Q: What does SG4 give for Ga<sub>2</sub>FeY<sub>8</sub> [C2/m]?
A: The electronic density of states near the Fermi level (within about 0.4 eV) is 1.009 states/eV per atom.

Task: estimate the DFT-PBEsol result for a neutral v<sub>Au</sub> center (next to 4 Ag and 8 Au) in Ag<sub>2</sub>Au<sub>3</sub> [P4/m] (30-atom cell, Au-rich).
Answer: energy of formation 0.82 eV

Q: What does PBEsol+DMFT give for In2FeRuGa2 [Amm2]?
A: The largest long-lived d-shell local moment in the paramagnetic state is 0.976 Bohr magnetons, the max. d-shell μ<sub>inst</sub> is 1.939 Bohr magnetons and the quasiparticle mass renormalisation is 2.079.

Q: What does DFT-r2SCAN give for a (101)-oriented slab of RuW<sub>4</sub>V<sub>5</sub> (about 9 Å thick ({510} on the underlying cubic axes), with Ta for the outermost V)?
A: The electronic density of states near the Fermi level (within about 0.2 eV) is 0.826 states/eV per atom.

Task: estimate the DFT-r2SCAN result for a neutral v<sub>Pd</sub> center (site 1 of 5) in Bi<sub>3</sub>Pd<sub>12</sub>Cr [P4/mmm] (32-atom cell).
Answer: average outward displacement of the defect's nearest neighbors -0.074 Å and largest atomic shift in the host crystal 0.117 Å

Task: estimate the DFT-r2SCAN result for the (110) face of Mo<sub>2</sub>NbTi [Fm-3m] (6.7 Å film).
Answer: electronic density of states near the Fermi level (within about 0.2 eV) 1.125 states/eV per atom

Q: What does r2SCAN+rVV10 give for chalcopyrite SnCdAs<sub>2</sub>?
A: The computed E<sub>gap</sub> (HOMO-LUMO) is 0.000 eV.

Task: estimate the DFT-PBEsol result for the (11-20) face of ZrBaP<sub>2</sub> [R-3m] (3.9 Å film).
Answer: ionization energy 3.86 eV

Q: What does r2SCAN+D3(BJ) give for Ag<sub>3</sub>Pd<sub>3</sub>Ca<sub>2</sub>SrBa<sub>3</sub> [C2]?
A: The electronic density of states near the Fermi level (within about 0.4 eV) is 0.472 states/eV per atom and the mixing enthalpy with respect to Amm2 BaSrPdAg and Amm2 BaCaPdAg is 1.028 meV per atom.

Task: estimate the OFR2 result for a neutral Ir vacancy in WMoIr3Co3 [P-6m2] (24-atom cell).
Answer: electronic density of states near the Fermi level (within about 0.4 eV) 0.752 states/eV per atom, spin polarization near E<sub>F</sub> 1.85 % and maximum spin magnetic moment on a single atom 0.900 Bohr magnetons

Task: estimate the PET-OMat-S (machine-learned potential) result for Zr8Sn3SiGe4 [Cm].
Answer: G<sub>Hill</sub> 50.94 GPa, Young's modulus (Voigt–Reuss–Hill average) 132.4 GPa, highest Γ-point phonon frequency of the simulation cell 330.9 1/cm, mixing enthalpy with respect to Pmc21 Zr<sub>2</sub>SiGe and Pmc21 Zr<sub>2</sub>SnGe 3.849 meV per atom, Poisson's ratio (Voigt–Reuss–Hill average) 0.299 and longitudinal sound speed in the polycrystalline material 5.000 km s⁻¹

Task: estimate the DFT-HSE06 result for VInSe<sub>2</sub> [P-6m2].
Answer: electronic density of states near the Fermi level (within about 0.2 eV) 0.412 states/eV per atom and mean Fermi velocity ⟨v<sub>F</sub>⟩ 4.706 10⁵ m/s